First-principles data

We ran DFT (r2SCAN) on CaCO3 (space group Pnma) (+2.4% biaxial strain in the (001) plane) (remark: doubtful) and found that its hole effective mass mh* harmonically averaged over directions is 2.802 m0.
When Zn8CdMgSe10 (space group P3m1) (+3% biaxial strain in the (10-10) plane, other dimensions held) is calculated with DFT (PBEsol), the hole effective mass mh* harmonically averaged over directions is 0.389 m0, the E_strain is 16.93 meV atom⁻¹ and the mean in-plane stress σ∥ (positive = tensile) is 3.768 GPa.
When YSc2Al2N5 (space group R3m) (+1.5% biaxial strain in the (10-10) plane) is calculated with DFT (PBE) (remark: doubtful: the gap is so narrow that the bands may be inverted), the hole effective mass mh* harmonically averaged over directions is 0.408 m0.
We ran DFT (PBEsol) on ordered In0.5Ga0.5N (space group Cm) (-2.25% biaxial strain in the (010) plane) and found that its hole effective mass mh* harmonically averaged over directions is 0.214 m0, its E_strain is 12.63 meV atom⁻¹ and its mean in-plane stress σ∥ (positive = tensile) is -6.583 GPa.
We ran PBEsol+U on CuAuRb2O4 (space group Amm2) (remark: doubtful) and found that its hole effective mass mh* harmonically averaged over directions is 2.076 m0.
We ran DFT (PBEsol) on Al2GaInO6 (space group Cm) (-3% biaxial strain in the (010) plane) and found that its hole effective mass mh* harmonically averaged over directions is 2.411 m0, its E_strain is 21.73 meV atom⁻¹ and its mean in-plane stress σ∥ (positive = tensile) is -10.63 GPa.
We ran DFT (LDA) on Li2SiO3 (space group Cmc2_1) (-2.4% biaxial strain in the (100) plane, other dimensions held) (remark: doubtful) and found that its hole effective mass mh* harmonically averaged over directions is 2.142 m0.
When ScB6N7 (space group Fmm2) (on the lattice of AlB6N7) is calculated with DFT (LDA), the hole effective mass mh* harmonically averaged over directions is 1.315 m0.